DFT results

| Crystal | Case | Method | Remark | Result |
|---|---|---|---|---|
| Si(100)-(2×1), with one F on each dimer atom | one impact of a neutral 25 eV Xe atom, incident along the normal, on a line that passes 1.31 Å from Si 2.5 Å below the top and 0.63 Å from Si 3.9 Å below the top, slab at 0 K, depths below the host's highest atom, negative above it | r2SCAN molecular dynamics | one trajectory, not a mean | projectile depth position (t = 1.3 fs) -4.49 Å; projectile depth position (t = 11.6 fs) -3.87 Å; projectile depth position (t = 22.3 fs) -3.22 Å; projectile depth position (t = 33.2 fs) -2.57 Å; projectile depth position (t = 44.5 fs) -1.92 Å; projectile depth position (t = 55.9 fs) -1.27 Å |
| uncovered Cu(111) surface | reaction AlMe* → Al* + Me* (further dissociation; following AlMe3 → AlMe2* + Me* and then AlMe2* → AlMe* + Me*; the grafted Al is bonded to three Cu of the surface), A = 0.88 nm² per surface cell | rev-vdW-DF2//r2SCAN+rVV10 | not checked against measurements | barrier height 1.49 eV; reverse barrier 0.13 eV |
| cyclo[CH2CH2CHCHCH] adsorbed on Rh(100) | - | RPBE//rev-vdW-DF2 | the same calculation in rev-vdW-DF2 missed its lab check | ΔE_f [CH4(g)/H2(g) reference] 5.32 eV |
| dried a-SiO2 slab with a free OH coverage of 1.4 nm⁻² and strained Si exposed at the surface | Si atom (bonded to 3 O and C) of intact adsorbed SiPh(OMe)3, surface coverage 0.69 nm⁻² | r2SCAN ΔSCF on r2SCAN+rVV10 geometries | its lab check passed, but had no case like this; one small patch, and a learned potential made the glass; the surface is metastable, as it has a lower form; at best metastable, as a reacted form is lower | Si 2p3/2 binding energy (referenced to the vacuum level of the adsorbate-free surface, calibrated to one measured line) 108.58 eV; Si 2p3/2 BE shift from the substrate signal -0.23 eV; initial-state term of ΔE_B(Si 2p3/2) relative to the substrate line 0.00 eV; Si 2p3/2 XPS shift due to final-state effects, measured from the substrate's own peak -0.23 eV |